DFT results

P at the Σ3 (111)[1-10] symmetric tilt grain boundary of bcc W (Γ = 1/0.70 atoms/nm²) was studied in RPBE (remark: the same calculation in r2SCAN missed its lab check), where its solute binding energy at the most stable site relative to a substitutional site in bulk W, negative if bound equals -2.51 eV.